DFT results

Calculations on Sr(BF4)2 (C2/m) with r2SCAN yield a gap slope with pressure of 109 meV/GPa, a calculated gap slope with log volume of -5.13 eV, a calculated least direct gap slope with log volume of -4.88 eV and a hydrostatic bulk modulus of 46.9 GPa.
With r2SCAN+rVV10, we obtain for CaSiSe3 (P21/c) an electron mass (at 14° from the normal to the ab plane) of 0.49 m_e, an electron mass (along b) of 1.8 m_e and an electron mass (at 14° from a) of 3.4 m_e.
With r2SCAN+U+rVV10 shifted to the HSE06 gap, we obtain for KFe2Cl6 (P-1) a calculated onset above band gap of 0.12 eV, an onset of direct absorption at 10 per μm of 3.10 eV, a direct absorption at 589 nm of 0.81 per μm and an efficiency of an ideal solar cell 0.5 μm thick by direct absorption of 20.8 %.
Calculations on Li2CeNpSe4 (P2/m) with r2SCAN yield a calculated band gap of 0.57 eV.
With r2SCAN, we obtain for Sm5Ir2 (C2/c) a volume of 27.7 Å³/atom.
With r2SCAN, we obtain for Pt3CuZn (C2/c) a field gradient Vzz (Cu) of -1.94 ×10²¹ V/m², a field gradient's asymmetry (Cu) of 0.19, a quadrupole coupling size (Cu) of 10.3 MHz, a highest NQR line (Cu) of 5.20 MHz, a field gradient Vzz (Zn) of -2.72 ×10²¹ V/m² and a field gradient's asymmetry (Zn) of 0.13.
With r2SCAN, we obtain for Ru2AlGe (Fm-3m) a volume of 13.3 Å³/atom.
With r2SCAN+rVV10, we obtain for YSn2Bi (P4/mmm) a volume of 27.1 Å³/atom.